Task: estimate the r2SCAN on r2SCAN+rVV10 geometries result for a surface O atom (bonded to H and Si, and to Mg of the adsorbate; level with the adsorbate-free surface's top heavy atom) beside the adsorbed product of the step O-Mg(C5H5)* + H2O → O-Mg(OH)* + CpH (earlier: MgCp2 binds at O-H and loses Cp as CpH) on low-cristobalite SiO₂ (101) facet terminated by single silanols at 4.9/nm² (adsorption density 0.61 nm⁻²) (remark: the product may have lower forms).
Answer: ground-state Bader charge of O -1.52 e and Bader charge of O with the core hole (hole charge included) -1.02 e